Simulation summary

a single Sn adatom at a close-packed step of Mo(110) was studied in transition-state theory on PBEsol with r2SCAN+rVV10's prefactor (remark: the same calculation in r2SCAN+rVV10 missed its lab check on barriers), where its rate constant k(25 °C) per path for terrace hops equals 91000 s⁻¹, its rate constant k(100 °C) per path for terrace hops equals 2.7e+06 s⁻¹, its rate constant k(250 °C) per path for terrace hops equals 1.3e+08 s⁻¹ and its rate constant k(400 °C) per path for terrace hops equals 1.1e+09 s⁻¹. Within r2SCAN on HSE06 geometries, a Cl$_{O}$-Cl$_{O}$ pair in α-Al$_{2}$O$_{3}$ (R-3c, No. 167) (charge +1, spin 1/2, about C1 symmetry, nucleus: O with 4 Al at 1.80 to 2.01 Å, 1.8 Å from the atom with the most spin) (remark: this charge is never the stable one; the sign means little, as η is near 1) is found to have an e²qQ/h for ¹⁷O of -1.60 MHz. Within binary-encounter-Bethe (BEB) theory on G0W0 levels//ωB97X-D3(BJ), gaseous BCl2 (name: boron dichloride) (remark: not checked against measurements) is found to have an E(σ$_{max}$) for electron-impact ionization of 68 eV. Mg$_{B}$ in hexagonal BN (at the measured lattice, charge 0, spin 1/2, about C1 symmetry, nucleus: Mg with 4 N at 1.90 to 2.17 Å, part of the defect, 1.99 Å from the atom with the most spin) was studied in PBEsol on HSE06 geometries (remark: the isotropic part lacks core polarization), where its ²⁵Mg isotropic hyperfine coupling constant equals 5.59 MHz and its axial component b of the ²⁵Mg hyperfine tensor (A$_{∥}$ = A$_{iso}$ + 2b) equals -0.84 MHz. a missing oxygen atom near the interface of o-Hf$_{0.5}$Zr$_{0.5}$O$_{2}$(100) on a-SiO$_{2}$ (1.8 Å into the amorphous SiO2 from interface 1, total charge 0, reaction: Si-Si + HF → Si-F + H-Si) was studied in r2SCAN + transition-state theory with a kT/h prefactor (remark: one path at one site in one model; an end point may not be fully relaxed; may include a change elsewhere in the stack; the path dips below its end; the products have a lower arrangement; not checked against measurements), where its log10 k$_{r}$ (s⁻¹, ZPE-corrected, T = 125 °C) equals -7.6 and its log10 k$_{r}$ (s⁻¹, ZPE-corrected, T = 400 °C) equals 1.0. Y on Zn's site in MgZnSe2 (P-4m2) (an ordered alloy) was studied in r2SCAN+rVV10, where its Q$_{Bader}$(Y), q = +1 equals 1.95 e. Within HSE06-D3(BJ)//r2SCAN+rVV10 with a CCSD(T) cluster correction, the etch step (*O)3SiF + HF(g) + NH3(g) → (*O)2SiF2 + *OH + NH3(g) (HF breaking the Si-O back bond, with NH3 as the proton's relay) on F-terminated α-cristobalite SiO$_{2}$(101) (4.9 F nm⁻²) (1.63 nm² cell) (remark: r2SCAN+rVV10 missed its lab check on barriers; a higher saddle may lie on the way; the saddle covers only a later part of the step; the saddle covers only part of the step) is found to have a reverse activation energy relative to the adsorbed products of 0.55 eV. Within harmonic transition-state theory on r2SCAN+rVV10//rev-vdW-DF2, the reaction WF6* + SiH3* → WF5* + SiH3F* on W(110) (remark: the same calculation in rev-vdW-DF2 missed its lab check on barriers; an adsorbed state has a lower form, perhaps behind a barrier; DFT didn't follow the whole path) is found to have a log10 of the forward reaction rate per site in s⁻¹ at unit coverages and 200 °C of 13.0, a log10 of the forward reaction rate per site in s⁻¹ at unit coverages and 300 °C of 12.9 and a log10 of the forward reaction rate per site in s⁻¹ at unit coverages and 400 °C of 12.9. Within DFT-HSE06, a Zn$_{Ga}$-v$_{Sb}$ pair in gallium antimonide (GaSb) (in its lowest form at each charge) (remark: not checked against measurements) is found to have a change in defect formation energy at -1.5% volumetric strain under hydrostatic deformation, charge state 0 of -84 meV, a change in defect formation energy at +1.5% volumetric strain under hydrostatic deformation, charge state 0 of 64 meV, a strain-induced change in formation energy of the defect in charge state 0, most favourable orientation, (001) biaxial strain of -2% of -308 meV, a strain-induced change in formation energy of the defect in charge state 0, most favourable orientation, (001) biaxial strain of +2% of 4 meV, a change in defect formation energy at -1% strain under uniaxial stress along [110] for charge state 0, most favorable orientation of -122 meV and a change in defect formation energy at +1% strain under uniaxial stress along [110] for charge state 0, most favorable orientation of -3 meV. Within r2SCAN+rVV10, the reaction Mg(C5H5)2(g) → MgC5H5* + C5H5* (dissociative adsorption; MgC5H5 goes to the Al atom and C5H5 to the N atom) at two top atoms that face each other across a trough (bare Al and bare N) on unpassivated clean AlN(10-10) surface (1.23 nm² cell) (remark: this method missed its lab check on barriers; a higher saddle may lie on the way; a lower path may exist; crowded by its periodic images; the saddle covers only part of the step) is found to have an activation barrier from the adsorbed state of 3.86 eV and a transition state energy with respect to the isolated reactants of 0.35 eV. Within optB88-vdW//rev-vdW-DF2, the Al(C$_{2}$H$_{5}$)$_{2}$F* → Al(C$_{2}$H$_{5}$)$_{2}$* + F* step on Al-terminated D0₂₃-ZrAl$_{3}$(110) (remark: the same calculation in rev-vdW-DF2 missed its lab check; a reactant or product has no intact minimum) is found to have a forward barrier E$_{a}$,fwd, referenced to the adsorbed reactant of 0.43 eV and an apparent activation energy relative to the gas-phase reactant of -1.26 eV. Within r2SCAN+rVV10, lithium- and tantalum-codoped wurtzite GaN, with 16.7% and 16.7% of cation sites occupied, respectively (stress-free, one quasi-random Ga32Li8Ta8N48 cell) is found to have a mass density ρ of 6.484 g/cm³, an effective polar phonon frequency perpendicular to the c axis of 485 cm^-1 and an effective polar phonon frequency for E ∥ c of 402 cm^-1.